Calculated properties

amorphous SiO2 with a methylated surface, used as a model of SiOCH, having 2.8 Si-CH3 and 1.4 OH per square nanometer, reaction PhPO3H2 → C6H6O3P* + H* (by O-H scission, opening one of the surface's Si-O bonds; PhPO3H2 = phenylphosphonic acid), 1.45 nm² cell, gas at 10 Pa
functional: transition-state theory on optB88-vdW//r2SCAN+rVV10
remark: r2SCAN+rVV10 missed its lab check on sticking probabilities; a lower path may exist; one patch of a glass that a learned potential made; the slab may have a lower form; with estimated vibrations
lg(k/s⁻¹) for the reaction starting from the adsorbed state, 250 °C: -4.2

monoclinic hafnium dioxide (#14), F atom occupying an O lattice site paired with a F atom occupying an O lattice site, charge -1, spin 1/2, on the O site with 3 Hf at a mean 2.08 Å and the O site with 3 Hf at a mean 2.08 Å, about C1 symmetry, nucleus: O with 4 Hf at 2.13 to 2.19 Å, 2.18 Å from the atom with the most spin
functional: HSE
isotropic ¹⁷O hyperfine constant A_iso: -6.11 MHz
¹⁷O dipolar hyperfine coupling T (A∥ = a_iso + 2T): -6.09 MHz
∫(ρ↑ − ρ↓) dV over the atom's Voronoi cell: 0.087 electrons
s-orbital spin population in the atom's PAW sphere: 0.001 electrons
p-orbital spin population in the atom's PAW sphere: 0.020 electrons

isolated neutral Sc–Sr diatomic system, lowest electronic state found, positive if the Sr end is positive
functional: scalar-relativistic r2SCAN
dipole moment function μ(R) at R = 0.6 Å: 2.01 D
dipole moment function μ(R) at R = 0.7 Å: 1.91 D
dipole moment function μ(R) at R = 0.8 Å: 1.55 D
dipole moment function μ(R) at R = 0.9 Å: 1.06 D
dipole moment function μ(R) at R = 1 Å: 0.56 D
dipole moment function μ(R) at R = 1.1 Å: -0.03 D

wurtzite gallium(III) nitride, B atom occupying a Ga lattice site paired with the Ga vacancy, in the lowest form on its migration path
functional: r²SCAN
remark: a rival form or path lies close; not checked against measurements
lowest principal value of the force dipole tensor at defect charge q = -3, Fermi level at the top of the valence band (positive when it dilates the crystal): -15.9 eV
middle principal elastic dipole moment at charge -3, Fermi level at VBM (sign convention: positive expands the crystal): -8.9 eV
maximum eigenvalue of the elastic dipole tensor Pij for q = -3 and EF = E_VBM (positive = expansive): -7.4 eV

CH2CNCH2 adsorbed on Al-terminated θ-CuAl2(001)
functional: rev-vdW-DF2
remark: this method missed its lab check; the surface itself rearranges
formation energy taking CH4(g), NH3(g) and H2(g) as reference states: 2.76 eV

gaseous Y(NH2), name: amidoyttrium
functional: r2SCAN-D4//ωB97X-D3(BJ)
remark: not checked against measurements
vertical ionization energy: 5.66 eV
first adiabatic ionization energy: 5.64 eV

gaseous ReO2Cl2, name: dichlorodioxorhenium
functional: PBE0-D3(BJ)//ωB97X-D3(BJ)
remark: not checked against measurements
vertical ionization energy: 9.34 eV
first adiabatic ionization energy: 8.84 eV
VEA: 2.42 eV
AEA: 2.76 eV
anion VDE: 3.13 eV

gas-phase reaction Si(tBu)F3 → SiHF3 + Me2C=CH2
functional: ωB97M-V//PBE0-D3(BJ)
remark: not checked against measurements
enthalpy change of the reaction at 298 K: 120.0 kJ mol⁻¹
ΔrG (298 K, 1 bar): 68 kJ mol⁻¹
ΔrG (500 K, 1 bar): 32 kJ mol⁻¹
ΔrG (700 K, 1 bar): -4 kJ mol⁻¹

HZO (#7), Al atom occupying a Hf lattice site paired with the O vacancy, an ordered alloy, in its lowest form at each charge
functional: HSE
remark: not checked against measurements
relaxation volume ΔV_rel of the +1 charge state, Fermi energy at the valence band edge: -0.1 Å^3
defect relaxation volume in charge state +1 at EF = E_CBM: 1.7 Å^3
biaxial strain coefficient of the formation energy ((001) plane, tensile strain positive) in charge state +1, Fermi energy at the valence-band maximum: 25 meV/%
formation energy change per unit tensile strain under [100] uniaxial stress, q = +1, EF at the valence band maximum: -20 meV/%

NiTaP2 (#62), r2SCAN structure, axes b < a < c
functional: GGA-PBEsol
specific Sharvin conductance, (111) plane: 0.315 ×10¹⁵ S/m²

amorphous In-Ga-Zn oxide (In:Ga:Zn = 2:2:1), In atom (bonded to 5 O; 2.60 Å from the defect) at interstitial H (charge +1; as a hydroxyl; nearest metals In at 2.4 Å, In at 2.6 Å, Ga at 2.7 Å, In at 3.1 Å and In at 3.3 Å)
functional: r²SCAN
remark: not checked against measurements; a learned potential made the glass; includes a lasting rearrangement of the glass; without the cell's charged background, about 0.2 eV higher per unit of positive charge; with the core hole its sign may differ
initial-state In 1s binding energy relative to the average for indium in the defect-free film: 0.55 eV
initial-state indium 1s core-electron binding energy minus that of the same atom without the defect: 0.07 eV

the gas-phase dissociative electron attachment e⁻ + RuCpH(CO)2 → RuH(CO)2 + Cp⁻
functional: B2GP-PLYP-D3(BJ)//ωB97X-D3(BJ)
remark: not checked against measurements
thermodynamic threshold (T = 0 K): 3.16 eV

SF6 on a-Si3N4 with 4.3 NH2 and 4.3 NH per nm², coverage 0.86 per nm², intact
functional: r2SCAN+rVV10
remark: not checked against measurements; one small patch, and a learned potential made the glass; the surface is metastable, as it has a lower form
adsorbate binding energy Eb (more negative = stronger binding): -0.31 eV

Al–I bond-breaking step Al[MeC(NMe)2]I2* → Al[MeC(NMe)2]I* + I* on Al3Sc(111) (mixed Al/Sc termination), Me-amd: N,N'-dimethylacetamidinate
functional: harmonic transition-state theory on rev-vdW-DF2
remark: this method missed its lab check on barriers
log10 of the site-normalized backward rate constant in s⁻¹ at unit coverages, 300 °C: 8.6
log10 of the reactive sticking probability at 300 °C: 0.0

amorphous In-Ga-Zn oxide (In:Ga:Zn = 3:2:1), In atom (bonded to 4 O; to 5 O without the defect; 2.56 Å from the defect) at an O vacancy holding one H (charge +1; as H on metal; the missing O was bonded to 3 In and 1 Ga; nearest metals Ga at 2.1 Å, In at 2.2 Å, In at 2.3 Å, In at 2.6 Å and Zn at 3.6 Å)
functional: HSE06 on r2SCAN geometries
remark: such values missed their lab check, which had only other elements; a learned potential made the glass
¹¹⁵In nuclear quadrupole coupling constant (C_Q): 307 MHz

a-Al2O3/a-InGaZn4O7 interface with a nearby oxygen vacancy, 0.2 Å into the amorphous Al2O3 from interface 1
functional: TASK
remark: one site in one model; a nearby site is lower; a lower state of another sort isn't counted; a lower structure may be missing; the same calculation in HSE06 missed its lab check
+2/0 CTL referenced to the VBM of amorphous InGaZn4O7: 1.81 eV

W substituting for one Ti atom at a depth of 1.1 Å in Si/Ti-terminated Ti5Si3(0001)
functional: BEEF-vdW on rescaled rev-vdW-DF2 geometries
remark: the same calculation in rev-vdW-DF2 missed its lab check on pure metals
substitutional formation energy E_form (W supplied by solid tungsten, Ti removed to solid titanium): 0.57 eV

t-phase (P42/nmc) HfO2 with Y and Ce dopants on 12.5% and 6.25% of the cation sites and compensating vacancies on 3.12% of the O sublattice, stress-free, one quasi-random Hf26Y4Ce2O62 cell
functional: r2SCAN+rVV10
remark: this method missed its lab check; the polar phase is strongly distorted; the tetragonal cell is distorted, and is tetragonal only on average
energy above the polar orthorhombic phase (Pca2_1): 2.3 meV per formula unit

H_i in the interfacial region of Si4O5N2 on Si(001), 2.4 Å into the Si from interface 1, bonded to 2 Si at charge +1, bonded to 1 Si at charge -1
functional: r²SCAN
remark: one site in one model; its depth differs with its charge; the same calculation in HSE06 missed its lab check
Et − Ev (+1/-1), Si: 0.60 eV

amorphous InGaZnO4 with 6.9 OH/nm², reaction O-H* + Ru(EtCp)2 → O-Ru(EtCp)* + EtCpH (Ru(EtCp)2 = bis(ethylcyclopentadienyl)ruthenium), 1.16 nm² cell
functional: r2SCAN+rVV10
remark: one patch of a glass that a learned potential made; the slab has a lower form
r(Ru–O) for the bond formed, product structure: 2.21 angstrom

gaseous GeEt, name: ethylgermanium
functional: ωB97M-V//ωB97X-D3(BJ)
remark: not checked against measurements
vertical ionization energy: 6.89 eV
first adiabatic ionization energy: 6.74 eV
VEA: 0.72 eV
AEA: 0.76 eV
anion VDE: 0.81 eV

amorphous In-Ga-Zn oxide (In:Ga:Zn = 1:2:1), Ga atom (with a share of the trapped electrons; neighbours O at 1.88, 1.88 and 1.89 Å; nearest metal In at 2.67 Å; 1.57 Å from the defect) at an O vacancy (charge 0; the missing O was bonded to 1 In, 2 Ga and 1 Zn; nearest metals Ga at 1.6 Å, In at 1.6 Å, Zn at 1.9 Å, Ga at 3.2 Å and Ga at 3.2 Å)
functional: LAK on r2SCAN geometries
remark: such values missed their lab check; a learned potential made the glass; includes a lasting rearrangement of the glass
C_Q(⁷¹Ga): 7.1 MHz
EFG tensor asymmetry: 0.56

NH3-aided aqueous reaction of water with the Ta2O5 model cluster TaO(OH)2-OTaO(OH)2 that breaks the Ta–O bond, 3 further explicit waters, etchant at 1 mol/L, hydrolysis
functional: LC-ωPBE-D3(BJ)/SMD//B3LYP-D4
remark: this method missed its lab check; includes the metal's uptake of water; the metal may hold too few waters; forms with a further bridge, which can be much lower, were left out
Gibbs free energy of the reactant complex relative to the separated reactants at 25 °C: -93.1 kJ mol⁻¹
relative free energy of the product complex (PC) at 25 °C, with the sum of the isolated reactants set to zero: -30.6 kJ mol⁻¹

amorphous indium gallium oxide with an atomic In:Ga ratio of 3:1, O atom (neighbours Ga at 1.83 Å (which has 4 O), In at 2.11 Å (5 O), In at 2.19 Å (6 O)), defect-free, quenched sample 1, 1 eV broadening, energy scale calibrated to ZnO's measured peak
functional: r2SCAN with a full core hole
remark: such values missed their lab check; a learned potential made the glass
oxygen K-edge photoabsorption onset (defined by σ reaching 0.25 Mb): 532.05 eV
absorption-weighted mean photon energy ⟨E⟩ at the O K edge from 528 to 548 eV: 538.32 eV
O K-edge XAS peak position (1st of 2 peaks): 533.6 eV
absorption peak position E_peak at the O K edge (peak 2 of 2): 538.9 eV